Calculated properties

formula, case, method, remark, result
"bare α-quartz SiO2(0001), closed by siloxane bridges", "band of the symmetric C-H stretch of CH2 bonded to C and N (the lower in wavenumber of 2 such; one mode per cell) at the reacting site after the step Hf(NEtMe)4 → Hf(NEtMe)3* + NEtMe*, cell area 1.4 nm²", r2SCAN+rVV10, such values missed their lab check in r2SCAN+rVV10; the product may have lower forms, harmonic normal-mode frequency 2938 1/cm; 0→1 transition wavenumber (Morse oscillator estimate) 2803 1/cm; harmonic frequency with H replaced by D 2139 1/cm
otherwise H-covered Si(110), "band of the antisymmetric deformation of SiH3 bonded to Ge (2 modes per cell) at the reacting site after the step SiH4(g) → SiH3* + H* (at two bonded surface atoms (bare Ge and bare Ge)), 1.3 nm² cell", r2SCAN+rVV10, the product may have lower forms, harmonic vibrational frequency (intensity-weighted average) 938 1/cm; harmonic frequency with H replaced by D 672 1/cm